Calculated properties

WZ Zn$_{0.67}$Mg$_{0.33}$O(0001) between (0001)-oriented titanium plates with no voltage across them, film thickness 8 cation layers, ordered zigzag chains of the minor cation, hcp Ti constrained to the film's in-plane lattice, one domain by r²SCAN+rVV10 (remark: not checked against measurements) -> bulk ⟨Δz⟩ (mean out-of-plane polar cation–anion offset) 0.61 Å
short-circuited metal-insulator-metal stack (metal: Nb(110), insulator: wurtzite GaN(0001)), d = 8 cation planes, bcc Nb strained onto the film lattice, single-domain state by r²SCAN+rVV10 (remark: not checked against measurements) -> bulk ⟨Δz⟩ (mean out-of-plane polar cation–anion offset) 0.64 Å
WZ Al$_{0.86}$B$_{0.14}$N(0001) between (0001)-oriented ruthenium plates with no voltage across them, film thickness 8 cation layers, ordered zigzag chains of the minor cation, hcp Ru constrained to the film's in-plane lattice, one domain by r²SCAN+rVV10 (remark: not checked against measurements) -> bulk ⟨Δz⟩ (mean out-of-plane polar cation–anion offset) 0.56 Å
shorted thin-film capacitor of wurtzite-structured ZnO(0001) with N-terminated HfN(111) as top and bottom electrodes, 8 cation layers thick, rock-salt HfN strained to match the film, abrupt interfaces, single domain by r²SCAN+rVV10 (remark: not checked against measurements) -> bulk ⟨Δz⟩ (mean out-of-plane polar cation–anion offset) 0.63 Å
a shorted capacitor of wurtzite AlN (0001) between Pt(111) electrodes, 8 cation planes thick, fcc Pt strained to fit the film, abrupt single-domain model, with 2/3 N added for each outermost cation at its top interface, polarized toward the top interface by r²SCAN+rVV10 (remark: not checked against measurements) -> bulk ⟨Δz⟩ (mean out-of-plane polar cation–anion offset) 0.59 Å
shorted capacitor of (0001)-oriented wurtzite-type GaN with (001)-oriented, RuO$_2$-terminated SrRuO$_3$ electrodes, film of 8 cation planes, electrodes of cubic perovskite SrRuO$_3$ strained to match it, single polarization domain by r²SCAN+rVV10 (remark: not checked against measurements) -> bulk ⟨Δz⟩ (mean out-of-plane polar cation–anion offset) 0.64 Å